Computed values

Within HSE06, monoclinic Pb2Sn2S3Se (Cm, No. 8) is found to have an average electron effective mass of 0.15 m0.

Within r2SCAN, trigonal Sn2AlYMg (P3m1, No. 156) (cell parameters taken from MgYAlGe2) is found to have a minimum optical phonon frequency ω_min at the Γ point (imaginary modes negative) of 103.9 cm^-1.

Within GFN1-xTB (tight binding), monoclinic CdPb3Se4 (C2/m, No. 12) is found to have an incompressibility of 72 GPa.

tetragonal AuYP2 (I-4m2, No. 119) was studied in SOGGA11, where its V/N equals 20 Å3/atom.